compound; symmetry; system; method; remark; result
Al2O3 on cation-terminated In0.5Ga0.5As(001); -; "Ga atom (bonded to 1 O at 1.83 Å and 2 As at 2.45 to 2.47 Å; 3.2 Å from the defect's centre; 0.6 Å into the In0.5Ga0.5As from the interface) at an O vacancy (charge +2; 0.8 Å into the amorphous Al2O3 from the interface) in a stack"; HSE06 ΔSCF; "atoms' shifts narrowly missed their lab check; one small model of the interface; the alloy is an ordered stand-in; atoms move off their sites"; change in the same atom's Ga 2p binding energy on introducing the defect 0.53 eV
amorphous In-Ga oxide (In:Ga = 1:5); -; "nearest metal to an H on metal at an O vacancy holding one H (charge -1; with two electrons trapped on metals)"; LAK ΔSCF on r2SCAN geometries; "not checked against measurements; a learned potential made the glass; without the cell's charged background, about 0.2 eV higher per unit of positive charge; some sites may ionize in a larger cell; some sites include a lasting rearrangement of the glass; most sites are probably less stable than at charge +1"; "site-averaged Ga 2p CLS (22 Ga sites, site BE minus mean Ga BE in the defect-free film) -0.23 eV; minimum Ga 2p core-level binding-energy shift over 22 Ga sites (relative to the Ga mean in the defect-free film) -1.00 eV; E_b(Ga 2p, highest of 22 Ga sites) − E_b(Ga 2p, defect-free film mean) 0.56 eV; average Ga 2p binding energy of the 11 sites bonded to 3 O and 1 H minus the average for Ga in the defect-free film -0.25 eV; average Ga 2p binding energy of the 10 sites bonded to 4 O and 1 H minus the average for Ga in the defect-free film -0.15 eV"
amorphous Ga-Zn oxide (Ga:Zn = 1:1); -; "Ga atom (with a share of the trapped electrons; neighbours O at 1.80 and 1.90 Å; H at 2.14 Å; nearest metal Zn at 2.35 Å; 1.85 Å from the defect) at an O vacancy holding one H (charge -1; as H on metal; the missing O was bonded to 2 Ga and 1 Zn; nearest metals Ga at 1.8 Å, Ga at 1.8 Å, Zn at 2.4 Å, Zn at 3.0 Å and Zn at 3.3 Å)"; r2SCAN ΔSCF; "not checked against measurements; a learned potential made the glass; metals trap two of the electrons; without the cell's charged background, about 0.2 eV higher per unit of positive charge"; ΔE_B(Ga 2p) with respect to the pristine-film Ga average -0.54 eV
amorphous phase of In-Ga-Zn-O with 3:2:1 cation stoichiometry; -; "Ga atom (neighbours O at 1.82, 1.82 and 1.86 Å; H at 1.58 Å; nearest metal In at 2.90 Å; 1.58 Å from the defect) at an O vacancy holding two H (charge 0; as two H on metals; the missing O was bonded to 2 In and 1 Ga; nearest metals Ga at 2.0 Å, In at 2.0 Å, In at 2.2 Å, Ga at 3.2 Å and Ga at 3.4 Å)"; LAK ΔSCF on r2SCAN geometries; "not checked against measurements; a learned potential made the glass"; ΔE_B(Ga 2p) with respect to the pristine-film Ga average -0.06 eV
wurtzite AlN; P63mc; Ga on Al's site next to S on N's site, charge +1, atom: Ga with 3 N at 1.90 to 1.91 Å and 1 S at 2.23 Å, part of the defect; PBEsol ΔSCF on r2SCAN geometries; such values missed their lab check, which had only other elements; Ga 2p core-level binding energy shift relative to substitutional Ga on the Al site in charge state 0 0.74 eV
amorphous In-Ga-Zn oxide (In:Ga:Zn = 3:1:1); -; "Ga atom (with a share of the trapped electrons; neighbours O at 1.86, 1.90 and 1.92 Å; nearest metal In at 2.66 Å; 1.82 Å from the defect) at an O vacancy (charge 0; the missing O was bonded to 2 In and 1 Ga; nearest metals In at 1.4 Å, Ga at 1.8 Å, In at 2.9 Å, In at 3.3 Å and Zn at 3.5 Å)"; HSE06 ΔSCF on r2SCAN geometries; "not checked against measurements; a learned potential made the glass; includes a lasting rearrangement of the glass"; ΔE_B(Ga 2p) with respect to the pristine-film Ga average 0.03 eV
Al₂O₃-on-GaN heterostructure with (0001) substrate orientation; -; "Ga atom (bonded to 4 N at 1.90 to 1.96 Å; 4.0 Å from the defect's centre; 3.5 Å into the GaN from the interface at the Ga face (0001) of GaN) at interstitial H (charge -1; 0.1 Å into the amorphous Al2O3 from the interface at the Ga face (0001) of GaN) in a stack"; r2SCAN ΔSCF on HSE06 geometries; "atoms' shifts narrowly missed their lab check; one small model of the interface; the glass has partly ordered"; Ga 2p core-level shift relative to the mean binding energy inside defect-free GaN -0.53 eV
Al₀.₂₅Ga₀.₇₅N grown pseudomorphically on GaN(0001); -; "Ga atom (bonded to 3 N at 1.97 to 2.10 Å and 1 Ga at 2.67 Å; 1.8 Å from the defect's centre; 6.4 Å into the GaN from the interface at the Ga face (0001) of GaN) at an N vacancy (charge -1; 6.2 Å into the GaN from the interface at the N face (000-1) of GaN) in a stack"; r2SCAN ΔSCF on HSE06 geometries; "atoms' shifts narrowly missed their lab check; one small model of the interface; the alloy is an ordered stand-in"; change in the same atom's Ga 2p binding energy on introducing the defect -0.84 eV
amorphous phase of In-Ga-Zn-O with 1:3:6 cation stoichiometry; -; "Ga atom (with a share of the trapped electrons; neighbours O at 1.88, 1.88 and 1.93 Å; nearest metal Zn at 2.52 Å; 1.69 Å from the defect) at an O vacancy holding one H (charge -1; as H on metal; the missing O was bonded to 1 Ga and 3 Zn; nearest metals Zn at 1.5 Å, Ga at 1.7 Å, Zn at 2.0 Å, Zn at 2.3 Å and Ga at 3.4 Å)"; r2SCAN ΔSCF; "not checked against measurements; a learned potential made the glass; metals trap two of the electrons, and in HSE06 such forms are almost never as stable as charge +1; without the cell's charged background, about 0.2 eV higher per unit of positive charge"; ΔE_B(Ga 2p) with respect to the pristine-film Ga average -0.64 eV
am-Ga₂O₃; -; "Ga atom (neighbours O at 1.79, 1.83, 1.86 and 2.03 Å; nearest metal Ga at 3.07 Å; 2.4 Å from the defect) at interstitial H (charge +1; as a hydroxyl; nearest metals Ga at 2.4 Å, Ga at 2.4 Å, Ga at 2.6 Å, Ga at 2.7 Å and Ga at 3.4 Å)"; LAK ΔSCF on r2SCAN geometries; "not checked against measurements; a learned potential made the glass; without the cell's charged background, about 0.2 eV higher per unit of positive charge"; ΔE_B(Ga 2p) with respect to the pristine-film Ga average 0.79 eV
GaN capped with Si₃N₄ on its polar surfaces; -; "Ga atom (bonded to 3 N at 1.92 to 1.93 Å; 2.0 Å from the defect's centre; 5.9 Å into the GaN from the interface at the Ga face (0001) of GaN) at an N vacancy (charge +1; 6.0 Å into the GaN from the interface at the N face (000-1) of GaN) in a stack"; HSE06 ΔSCF; "atoms' shifts narrowly missed their lab check; one small model of the interface"; Ga 2p core-level shift relative to the mean binding energy inside defect-free GaN 0.65 eV
amorphous Ga-Zn mixed oxide with a molar Ga-to-Zn ratio of 2:1; -; "Ga atom (with a share of the trapped electrons; neighbours O at 1.94, 1.97 and 2.06 Å; nearest metal Zn at 2.44 Å; 3.0 Å from the defect) at interstitial H (charge -1; as a hydroxyl; nearest metals Ga at 2.4 Å, Zn at 2.7 Å, Ga at 2.7 Å, Ga at 3.0 Å and Zn at 3.1 Å)"; r2SCAN ΔSCF; "not checked against measurements; a learned potential made the glass; metals trap two of the electrons; without the cell's charged background, about 0.2 eV higher per unit of positive charge"; ΔE_B(Ga 2p) with respect to the pristine-film Ga average -0.47 eV
Al₂SiO₅-on-GaN heterostructure with (0001) substrate orientation; -; "Ga atom (bonded to 1 O at 1.91 Å and 3 N at 1.92 to 1.96 Å; bonded to the added O; 1.6 Å into the GaN from the interface at the N face (000-1) of GaN) at an N dangling bond (backed by three Ga) with O in place of the N (charge 0; 1.2 Å into the GaN from the interface at the N face (000-1) of GaN) in a stack"; HSE06 ΔSCF; "atoms' shifts narrowly missed their lab check; one small model of the interface"; change in the same atom's Ga 2p binding energy on introducing the defect 0.20 eV
amorphous phase of In-Ga-Zn-O with 2:1:3 cation stoichiometry; -; "Ga atom (with a share of the trapped electrons; neighbours O at 1.86, 1.88 and 1.94 Å; nearest metal Zn at 2.53 Å; 1.56 Å from the defect) at an O vacancy (charge 0; the missing O was bonded to 1 Ga and 3 Zn; nearest metals Ga at 1.6 Å, Zn at 1.7 Å, Zn at 1.9 Å, Zn at 2.4 Å and Zn at 3.4 Å)"; HSE06 ΔSCF on r2SCAN geometries; "not checked against measurements; a learned potential made the glass"; ΔE_B(Ga 2p) with respect to the pristine-film Ga average -0.58 eV
amorphous phase of In-Ga-Zn-O with 1:2:1 cation stoichiometry; -; "Ga atom (neighbours O at 1.84, 1.89 and 1.91 Å; H at 1.55 Å; nearest metal Zn at 2.95 Å; 1.55 Å from the defect) at an O vacancy holding one H (charge +1; as H on metal; the missing O was bonded to 1 In and 2 Ga; nearest metals Ga at 1.8 Å, Ga at 2.2 Å, In at 3.3 Å, In at 3.4 Å and Ga at 3.5 Å)"; LAK ΔSCF on r2SCAN geometries; "not checked against measurements; a learned potential made the glass; without the cell's charged background, about 0.2 eV higher per unit of positive charge"; ΔE_B(Ga 2p) with respect to the pristine-film Ga average -0.15 eV
amorphous In-Ga-Zn oxide (In:Ga:Zn = 1:3:2); -; "Ga atom (with a share of the trapped electrons; neighbours O at 1.88, 1.91, 2.03 and 2.16 Å; nearest metal Ga at 2.44 Å; 1.58 Å from the defect) at an O vacancy (charge 0; the missing O was bonded to 1 In and 2 Ga; nearest metals Ga at 1.6 Å, Ga at 1.8 Å, In at 2.5 Å, Ga at 3.0 Å and Zn at 3.2 Å)"; LAK ΔSCF on r2SCAN geometries; "not checked against measurements; a learned potential made the glass"; ΔE_B(Ga 2p) with respect to the pristine-film Ga average -0.30 eV
amorphous Ga-Zn oxide (Ga:Zn = 1:2); -; "Ga atom (with a share of the trapped electrons; neighbours O at 1.91 and 1.93 Å; nearest metal Zn at 2.57 Å; 2.3 Å from the defect) at an O vacancy holding one H (charge -1; as H on metal; the missing O was bonded to 1 Ga and 3 Zn; nearest metals Zn at 1.8 Å, Zn at 1.9 Å, Ga at 2.3 Å, Zn at 2.4 Å and Zn at 3.3 Å)"; r2SCAN ΔSCF; "not checked against measurements; a learned potential made the glass; metals trap two of the electrons, and in HSE06 such forms are almost never as stable as charge +1; includes a lasting rearrangement of the glass; without the cell's charged background, about 0.2 eV higher per unit of positive charge"; ΔE_B(Ga 2p) with respect to the pristine-film Ga average 0.10 eV
amorphous In-Ga mixed oxide with a molar In-to-Ga ratio of 1:1; -; "Ga atom (neighbours O at 1.84, 1.92, 1.95 and 2.09 Å; H at 1.63 Å; nearest metal Ga at 3.02 Å; 1.63 Å from the defect) at an O vacancy holding two H (charge 0; as two H on metals; the missing O was bonded to 2 In and 1 Ga; nearest metals Ga at 1.7 Å, In at 2.2 Å, In at 2.2 Å, In at 3.6 Å and Ga at 3.7 Å)"; HSE06 ΔSCF on r2SCAN geometries; "not checked against measurements; a learned potential made the glass"; ΔE_B(Ga 2p) with respect to the pristine-film Ga average -0.24 eV
Al₀.₂₅Ga₀.₇₅N capped with Si₃N₄ on its polar surfaces; -; "Ga atom (bonded to 1 H at 1.90 Å and 4 N at 1.93 to 2.02 Å; bonded to the added H; 3.3 Å into the Al0.25Ga0.75N from the interface at the metal face (0001) of Al0.25Ga0.75N) at interstitial H (charge -1; 2.6 Å into the Al0.25Ga0.75N from the interface at the metal face (0001) of Al0.25Ga0.75N) in a stack"; r2SCAN ΔSCF on HSE06 geometries; "atoms' shifts narrowly missed their lab check; one small model of the interface"; Ga 2p core-level shift relative to the mean binding energy inside defect-free Al₀.₂₅Ga₀.₇₅N -0.85 eV
α-aluminum oxide; -; complex of chlorine on the oxygen site and gallium on the aluminum site (Cl_O–Ga_Al), charge +1, atom: Ga with 5 O at 1.82 to 2.16 Å and 1 Cl at 2.30 Å, part of the defect; HSE06 ΔSCF on r2SCAN geometries; such values missed their lab check, which had only other elements; Ga 2p core-level binding energy shift relative to substitutional Ga on the Al site in charge state 0 0.74 eV
amorphous In-Ga-Zn oxide (In:Ga:Zn = 2:1:1); -; "Ga atom (neighbours O at 1.82, 1.84 and 1.90 Å; H at 1.60 Å; nearest metal Ga at 3.06 Å; 1.6 Å from the defect) at an O vacancy holding one H (charge -1; as H on metal; the missing O was bonded to 2 In and 1 Ga; nearest metals In at 2.0 Å, In at 2.1 Å, Ga at 2.1 Å, Zn at 2.7 Å and Zn at 3.2 Å)"; HSE06 ΔSCF on r2SCAN geometries; "not checked against measurements; a learned potential made the glass; it may ionize in a larger cell; metals trap two of the electrons, and in HSE06 such forms are almost never as stable as charge +1; without the cell's charged background, about 0.2 eV higher per unit of positive charge"; ΔE_B(Ga 2p) with respect to the pristine-film Ga average -0.32 eV
magnesia (MgO); -; complex of boron on the magnesium site and gallium on the magnesium site (B_Mg–Ga_Mg), charge 0, atom: Ga with 4 O at 1.87 to 2.42 Å and 1 B at 1.91 Å, part of the defect; r2SCAN ΔSCF; such values missed their lab check, which had only other elements; "Ga 2p core-level binding energy shift relative to substitutional Ga on the Mg site in charge state +1 -0.96 eV; Ga 2p BE shift due to initial-state effects, relative to the Ga-on-Mg defect at q = +1 -0.51 eV; final-state relaxation contribution to the Ga 2p BE shift (reference: Ga on the Mg sublattice at charge +1) -0.45 eV"
amorphous phase of In-Ga-Zn-O with 2:1:2 cation stoichiometry; -; "Ga atom (neighbours O at 1.82, 1.83 and 1.86 Å; H at 1.63 Å; nearest metal Zn at 2.96 Å; 1.63 Å from the defect) at an O vacancy holding two H (charge 0; as two H on metals; the missing O was bonded to 1 In, 1 Ga and 1 Zn; nearest metals Ga at 1.7 Å, Zn at 2.1 Å, In at 2.2 Å, Zn at 3.4 Å and Ga at 3.5 Å)"; LAK ΔSCF on r2SCAN geometries; "not checked against measurements; a learned potential made the glass"; ΔE_B(Ga 2p) with respect to the pristine-film Ga average 0.43 eV
amorphous phase of In-Ga-Zn-O with 2:3:1 cation stoichiometry; -; "Ga atom (with a share of the trapped electrons; neighbours O at 1.86, 1.88 and 1.89 Å; nearest metal Zn at 2.45 Å; 1.65 Å from the defect) at an O vacancy (charge 0; the missing O was bonded to 2 In, 1 Ga and 1 Zn; nearest metals Zn at 1.6 Å, Ga at 1.7 Å, In at 2.4 Å, In at 2.6 Å and In at 3.5 Å)"; r2SCAN ΔSCF; "not checked against measurements; a learned potential made the glass"; ΔE_B(Ga 2p) with respect to the pristine-film Ga average -0.63 eV